Calculated properties

Task: estimate the PBEsol on rescaled r2SCAN geometries result for a free-standing 3.05 nm thick (10-10) film of TaN (P-6m2) (24 atomic layers, unlike faces with the top one Ta-terminated, 300 K, current along [0001]) (remark: not checked against measurements).
Answer: ballistic-limit G/W 7.42 G₀/nm, G_ballistic/A 0.189 ×10¹⁵ S/m², ballistic conductance per area normalized to the bulk value 5.92 and fraction of bulk conductivity at the same constant scattering time 5.70

Task: estimate the PBEsol on rescaled r2SCAN geometries result for a free-standing (110) slab, 3.95 nm thick, of cubic OsSi (Pm-3m) (19-atomic-layer film with current flowing along [001] at 300 K) (remark: not checked against measurements).
Answer: ballistic electrical conductance per unit width with a rigid -0.2 eV shift of the Fermi level 27.7 G₀/nm, ballistic electrical conductance per unit width with a rigid -0.1 eV shift of the Fermi level 25.8 G₀/nm, ballistic electrical conductance per unit width with a rigid +0.1 eV shift of the Fermi level 25.1 G₀/nm and ballistic electrical conductance per unit width with a rigid +0.2 eV shift of the Fermi level 25.9 G₀/nm